Computed values

Crystal, Case, Theory, Remark, Result
CH3CH(CH3)NCHCHNC(CH3)CH3 adsorbed on Ni/Si-terminated NiSi(111), -, rev-vdW-DF2, the surface itself rearranges, minimum adsorbate–surface N–Si distance 1.89 Å; minimum adsorbate–surface C–Si distance 1.95 Å; minimum adsorbate–surface N–Ni distance 2.15 Å; longest intra-adsorbate C-C bond length 1.56 Å; longest C-N bond length in the adsorbate 1.51 Å
HN(CH₃)₂ adspecies on the Si termination of CoSi₂(111), -, rev-vdW-DF2, -, minimum adsorbate–surface N–Si distance 2.02 Å; C-N bond length of the adsorbed species 1.49 Å
"N₂H₄/Cl/Si₀.₅Ge₀.₅(100)-(2×1) with 1 ML Cl, i.e. one Cl per surface dimer atom", "adsorbed without dissociation, 0.82/nm²", r²SCAN+rVV10, one random arrangement of the alloy, "shortest N-Si bond length between adsorbate and surface 1.96 Å; shortest N-H···Cl hydrogen bond length, from adsorbate H to acceptor Cl 2.37 Å; largest N-N bond length change upon adsorption 0.019 Å; largest adsorption-induced change in N-H bond length 0.015 Å"
"SiFN(CH₃)₂/C49-TiSi₂(021) (Si-terminated, a < c < b)", -, rev-vdW-DF2, -, minimum adsorbate–surface N–Si distance 1.99 Å; minimum Si-Si bond length between adsorbate and surface 2.36 Å; minimum adsorbate–surface Si–Ti distance 2.51 Å; longest C-N bond length in the adsorbate 1.49 Å; N-Si bond length of the adsorbed species 1.88 Å; Si-F bond length of the adsorbed species 1.63 Å